DFT-PBEsol predicts that the neutral Li interstitial in orthorhombic SnGe<sub>3</sub>Si<sub>2</sub>N<sub>8</sub> (Imm2, orthorhombic) (28-site supercell, all Δμ = 0 relative to the elemental phases) has a formation energy of 2.75 eV.